cubic Bi$_{12}$GeO$_{20}$ (I23); a fit to the RPA's screening (on r2SCAN's bands); inverse screening length μ: 1.29 Å⁻¹
monoclinic LaAgZnAs$_2$ (P2/m); a fit to the RPA's screening (on r2SCAN's bands); inverse screening length μ: 1.27 Å⁻¹
chalcopyrite BeSnAs$_2$ (I$\bar{4}$2d); a fit to the RPA's screening (on r2SCAN's bands); inverse screening length μ: 1.20 Å⁻¹
orthorhombic InAsSe (Pnma); a fit to the RPA's screening (on r2SCAN's bands); inverse screening length μ: 1.17 Å⁻¹
orthorhombic Si$_2$N$_3$H (Cmc2$_1$); a fit to the RPA's screening (on r2SCAN's bands); inverse screening length μ: 1.41 Å⁻¹
hexagonal BaAl$_2$O$_4$ (P6$_3$22); a fit to the RPA's screening (on r2SCAN's bands); inverse screening length μ: 1.35 Å⁻¹
tetragonal RbLiHgS$_2$ (I$\bar{4}$m2); a fit to the RPA's screening (on r2SCAN's bands); inverse screening length μ: 1.20 Å⁻¹
tetragonal BeZnSn$_2$As$_4$ (I$\bar{4}$); a fit to the RPA's screening (on r2SCAN's bands); inverse screening length μ: 1.19 Å⁻¹
orthorhombic SiSe (Cmc2$_1$); a fit to the RPA's screening (on r2SCAN's bands); inverse screening length μ: 1.19 Å⁻¹
LiInS2 (Pna21); a fit to the RPA's screening (on r2SCAN's bands); inverse screening length μ: 1.19 Å⁻¹